Sc on the Al site at the Σ5 (310)[001] symmetric tilt grain boundary of L1_2 Al₃Sc, 0.95 solutes per nm² of boundary by RPBE (remark: not checked against measurements) => energy of segregation from the same kind of site in bulk Al₃Sc to the most stable site (negative if bound) -1.14 eV